DFT results

formula  symmetry  system  theory  remark  result
TaLaBa2O6  #148  +1.5% [1-100] uniaxial strain  G0W0+BSE  doubtful  ground-state direct-exciton binding energy 0.616 eV; RI at 589 nm (incl. excitons) 2.205
Sn2CuNi2  #156  in the Ni2AuSn2 lattice  DFT (r2SCAN)  -  near-Fermi-level density of states (DOS, window half-width ≈ 0.2 eV) 0.356 states/eV per atom
NiTi2ZrSi4  #6  biaxially strained by -1.2% in the (001) plane  DFT (PBEsol)  -  computed energy band gap 0.00 eV
Ta2Se8ICl  #1  -  rev-vdW-DF2  -  formation energy from the elements -0.54 eV atom⁻¹